DFT results

formula  symmetry  case  method  work function Φ [eV]
1T-TiSe₂  -  2D form, 5L  PBE+D3(BJ)  5.33
trigonal Ti₂C  #166  (112̄0)-oriented surface, 4.6-Å-thick slab  DFT-LDA  2.90
PdNiBi₂  #164  (112̄0)-oriented surface, 6.4-Å-thick slab  GGA-PBEsol  4.34
FeCoNiAl  P4mm  (110) surface, 8.1 Å film  GGA-PBEsol  4.78